DFT results

Calculations on an isolated Rh adatom at an Ru-alloyed B-type step edge on Rh(111) (Ru in alternate edge sites) with transition-state theory on r2SCAN+rVV10 with PBEsol's prefactor (remark: this method missed its lab check on barriers; the slab's magnetism may be an artefact; the added element's arrangement is assumed) yield a terrace diffusion hop rate per path at 25 °C of 2.7e+09 s⁻¹, a terrace diffusion hop rate per path at 100 °C of 1.1e+10 s⁻¹ and a terrace diffusion hop rate per path at 250 °C of 5e+10 s⁻¹.
With transition-state theory on PBE0-D3(BJ), we obtain for the gas-phase reaction SiMe2(NMe2)2 + HF → SiMeF(NMe2)2 + CH4 (remark: not checked against measurements; the barrier from the reactants' complex may be much higher) a common logarithm of the pseudo-unimolecular rate constant in s⁻¹ at 200 °C with the co-reactant at 100 Pa of -12.4, a common logarithm of the pseudo-unimolecular rate constant in s⁻¹ at 300 °C with the co-reactant at 100 Pa of -9.8 and a common logarithm of the pseudo-unimolecular rate constant in s⁻¹ at 400 °C with the co-reactant at 100 Pa of -8.0.